Calculated properties

| Compound | Space group | Case | Theory | Remark | Result |
|---|---|---|---|---|---|
| gaseous CoCp(C2Me2) | - | name: (2-butyne)(cyclopentadienyl)cobalt | r2SCAN-D4//ωB97X-D3(BJ) | the singlet is spin-contaminated, so the true gap may differ much; a ground state's spin is unsure | E(singlet) − E(triplet) -0.04 eV |
| hexagonal SiC | P6$_{3}$mc | N substituting for Si at the C-core basal-plane 30° Shockley partial, 4H polytype, Burgers vector 1/3⟨1-100⟩, line along ⟨11-20⟩, glide plane (0001), core structure: glide set, with its core atoms paired along the line, one defect per 12.3 Å of line | HSE06 on r2SCAN geometries | the same calculation in r2SCAN missed its lab check in Si | dislocation binding energy with the Fermi level at the middle of the band gap, positive if attractive, defect charge +1 in the bulk and 0 at the dislocation core 1.57 eV; defect–dislocation binding energy for q = +1, positive for attraction 0.93 eV; defect–dislocation binding energy for q = 0, positive for attraction 1.84 eV; defect–dislocation binding energy for q = -1, positive for attraction 1.92 eV |